First-principles data

Ni3Al7 (Im-3m) / r²SCAN, with independent particles / film's extinction coefficient k at 193 nm 2.31 / film's refractive index n at 193 nm 0.89 / thickness for an optical density of 3 at 193 nm 49 nm
NbBa$_{2}$O$_{4}$ (I4/mmm, No. 139) / GGA-PBEsol / lowest plasma frequency of any direction 2.48 eV / highest plasma frequency of any direction 3.47 eV / plasma frequency along a 3.47 eV / plasma frequency along b 3.47 eV / plasma frequency along c 2.48 eV / root-mean-square Fermi velocity 4.09 10⁵ m/s